Within GFN1-xTB (tight binding), GeSi2N4 (Pm) (+0.8% isotropic strain within the (001) plane) is found to have a hole effective mass mh* harmonically averaged over directions of 1.946 m0, an elastic strain energy of 1.234 meV atom⁻¹ and an average in-plane stress (tensile positive) of 2.158 GPa.

Within rSCAN, HfSiC2 (P3m1) (remark: doubtful) is found to have a hole effective mass mh* harmonically averaged over directions of 2.231 m0.

Within r²SCAN, SiO2 (I4/mmm) (pressure: 9 GPa) (remark: doubtful) is found to have a hole effective mass mh* harmonically averaged over directions of 1.779 m0.

Within PBEsol, Sc3GaO6 (R3) (-1.5% isotropic strain within the (11-20) plane) (remark: doubtful) is found to have a hole effective mass mh* harmonically averaged over directions of 1.325 m0.